Simulation summary

Ag2LuO4 (I41/a) by r2SCAN → mean density of states in a window of roughly ±0.4 eV centred on E_F 0.521 states/eV per atom
TaHfB4 (P6/mmm), neutral Ta antisite on the Hf site (TaHf), 54-atom supercell by GAM → mean density of states in a window of roughly ±0.4 eV centred on E_F 0.245 states/eV per atom